{"compound": "Cs3TiOF5", "space_group": "I4mm, no. 107", "method": "r²SCAN", "energy above hull [meV/atom]": 0.0, "cohesive energy [eV/atom]": 4.65, "density [g/cm³]": 4.35}
{"compound": "NpPd2Ge2", "space_group": "I4/mmm, no. 139", "method": "r²SCAN", "states at the Fermi level [per eV per atom]": 0.52}
{"compound": "Sr3Cr(BO3)3", "space_group": "R-3, no. 148", "method": "r2SCAN+U", "shear modulus [GPa]": 54.2, "Young's modulus [GPa]": 138, "Poisson ratio": 0.27, "density [g/cm³]": 4.38, "hydrostatic bulk modulus [GPa]": 99.6, "universal anisotropy index": 0.39}
{"compound": "La2MoO6", "space_group": "P21/c, no. 14", "method": "r²SCAN", "electrons per atom (filled shells, O 2p)": 4.7, "band centre from the valence band top (filled shells, O 2p) [eV]": -1.86}
{"compound": "Fe4(PO4)3", "space_group": "C2/c, no. 15", "method": "r2SCAN+U", "energy above hull [meV/atom]": 19, "density [g/cm³]": 3.74}
{"compound": "double perovskite Sr2SmSbO6", "method": "r2SCAN shifted to the HSE06 gap", "refractive index at 589 nm (nearly perpendicular to the ab plane)": 1.90, "refractive index at 589 nm (along b)": 1.91, "refractive index at 589 nm (at 8° from a)": 1.91}
{"compound": "Hf5Mn4Pt", "space_group": "P4/mmm, no. 123", "method": "r²SCAN", "energy of formation [eV per atom]": -0.25}
{"compound": "Zr3AgGa3", "space_group": "C2/m, no. 12", "method": "r²SCAN", "mean Bader charge (Zr) [e]": 1.37, "mean Bader charge (Ag) [e]": -0.88, "mean Bader charge (Ga) [e]": -1.08}